Computed values

Task: estimate the PET-OMAD-S+D3(BJ) (machine-learned potential) result for LiICl2 (P6_3/mmc) (remark: doubtful: the cell is unstable against strain in DFT).
Answer: elastic stiffness c44 1.49 GPa and Hill-averaged Poisson ratio 0.380

Task: estimate the DFT (r2SCAN) result for Sc2Te (P4/nmm) (remark: doubtful: it relaxed to a cell whose proportions differ from the given one's by over 8%).
Answer: volume per atom 26.7 Å³/atom

Task: estimate the DFT (LDA) result for ZnO (P6_3mc).
Answer: softest optical mode frequency at q = 0 (negative if unstable) 65.12 cm^-1

Task: estimate the PBEsol+SOC result for Gd4P3Sb (Cmmm).
Answer: net magnetic moment μ 3.46 μB/atom

Q: What does DFT (LDA) give for H2HgNCl (Pmma) (under uniaxial strain of +1% in the [010] direction) (remark: without LO-TO splitting)?
A: The highest optical phonon frequency at Γ is 3113 cm^-1.

Q: What does DFT-PBEsol give for ZrTa2W3 (P4/mmm) (on the lattice of ZrTa2Nb3)?
A: The density of states N(E) averaged over approximately EF ± 0.2 eV is 1.049 states/eV per atom, the direction-averaged ωp is 6.283 eV, the intraband plasma frequency ωp (E ∥ ab) is 7.061 eV, the Drude plasma energy ħω_p along the c axis is 4.326 eV, the orientationally averaged ρλ figure of merit is 6.824 10⁻¹⁶ Ω m² and the basal-plane resistivity scaling figure of merit (ρ0λ) is 5.404 10⁻¹⁶ Ω m².

Q: What does WC give for RbAlSbH (P3m1)?
A: The CBM effective mass is 0.14 m₀.

Task: estimate the hybrid DFT (HSE06) result for B3P2Sb (P-4m2) (remark: without LO-TO splitting).
Answer: highest optical phonon frequency at Γ 783 cm^-1